Formula & Space group & Case & Functional & Calculated widest gap near the Fermi level [eV] & Calculated gap between filled and empty levels [eV] \\
\hline
magnesium cadmium telluride (MgCdTe$_{2}$) & P3m1 & neutral Cd antisite on the Mg site, 36 atoms per supercell & WC & 1.326 & 1.326 \\